Calculated properties

We ran PET-OMat-S (machine-learned potential) on GaIn$_2$PAs$_2$ (P3m1, No. 156) and found that its isotropic shear modulus μ (Hill approximation) is 29.86 GPa, its E$_{Hill}$ is 75.65 GPa, its single-crystal elastic constant C11 is 97.36 GPa, its single-crystal elastic constant C12 is 33.48 GPa, its single-crystal elastic constant C13 is 28.29 GPa and its single-crystal elastic constant C33 is 112.2 GPa.
We ran PET-MAD-S 1.6 (machine-learned potential) on In$_4$PAs$_2$Sb (P3m1, No. 156) and found that its isotropic shear modulus μ (Hill approximation) is 24.95 GPa, its E$_{Hill}$ is 64.95 GPa, its single-crystal elastic constant C11 is 88.32 GPa, its single-crystal elastic constant C12 is 39.95 GPa, its single-crystal elastic constant C13 is 31.62 GPa and its single-crystal elastic constant C33 is 108.4 GPa.
When SrB$_6$ (Pm$\bar{3}$m, No. 221) is calculated with GGA-PBEsol, the isotropic shear modulus μ (Hill approximation) is 111.7 GPa, the E$_{Hill}$ is 269.3 GPa, the single-crystal elastic constant C11 is 426.9 GPa, the single-crystal elastic constant C12 is 15.01 GPa and the single-crystal elastic constant C44 is 72.31 GPa.
When PbSrSn2O6 (P4/mmm) is calculated with SevenNet-0 (machine-learned potential), the isotropic shear modulus μ (Hill approximation) is 78.87 GPa, the E$_{Hill}$ is 200.2 GPa, the single-crystal elastic constant C11 is 270.3 GPa, the single-crystal elastic constant C12 is 82.10 GPa, the single-crystal elastic constant C13 is 81.43 GPa and the single-crystal elastic constant C33 is 268.4 GPa.